Computed values

compound	space group	functional	density of states within about 0.2 eV of the Fermi level [states/eV per atom]	spin polarisation near the Fermi level [%]	largest spin moment on one atom [μB]
PuCo2	Fd-3m	DFT (r2SCAN)	2.010	34.51	4.688